Crystal  Space group  Functional  Remark  Result
Sc2GaAl  Cmcm  r2SCAN  the magnetic order is undecided  largest atomic magnetic moment 0.08 μB; Js 0.04 T; absolute spin polarisation at the Fermi level 29 %; E(lowest non-FM order) − E(FM) 1 meV per magnetic atom
MoCr₂Co₂Be₁₈  Fd3̄m, cubic  r2SCAN  the magnetic order is undecided  largest atomic magnetic moment 2.70 μB; Js 0.27 T; absolute spin polarisation at the Fermi level 0.0 %
La₂NiPtO₆  R3̄, rhombohedral  r2SCAN  -  largest atomic magnetic moment 1.57 μB; Js 0.00 T; E(lowest non-FM order) − E(FM) -12 meV per magnetic atom
NpIr₂Ge₂  P2₁/m, monoclinic  r2SCAN  -  largest atomic magnetic moment 3.70 μB; Js 0.00 T; absolute spin polarisation at the Fermi level 0.0 %; E(lowest non-FM order) − E(FM) -9 meV per magnetic atom
Cr₂VO₃(OH)₃  P2₁2₁2₁, orthorhombic  r2SCAN+U+rVV10  -  largest atomic magnetic moment 2.47 μB; Js 0.00 T; E(lowest non-FM order) − E(FM) -4 meV per magnetic atom
CuMnTeO₆  C2, monoclinic  r2SCAN+U  -  largest atomic magnetic moment 2.56 μB; Js 0.24 T; E(lowest non-FM order) − E(FM) -17 meV per magnetic atom
NaMnH₃  P4/mmm, tetragonal  r2SCANh  -  largest atomic magnetic moment 3.54 μB; Js 0.00 T; E(lowest non-FM order) − E(FM) -64 meV per magnetic atom
Cu₂MnTe₂  F4̄3m, cubic  r2SCAN+rVV10  -  largest atomic magnetic moment 4.23 μB; Js 0.00 T; E(lowest non-FM order) − E(FM) -46 meV per magnetic atom